At the DFT (r2SCAN) level, Pd<sub>8</sub>CuZn<sub>2</sub> (space group C2/m) shows a CIELAB lightness L* of 83, an a* (CIELAB colour) of 0.00, a b* coordinate in CIELAB colour space of 5 and a CIE 1976 a,b chroma of 5.

At the DFT (r2SCAN) level, CoUS<sub>3</sub> (space group Pnma) shows a density of states at the Fermi energy including spin-orbit interaction of 0.33 per eV per atom.